DFT results

Mn3Fe3SbP2 (space group P-6) by r2SCAN (remark: doubtful: the cell and its end members may not have kept one structure) → energy of mixing from MnFeP and MnFeSb in the P-62m structure 3.611 meV/atom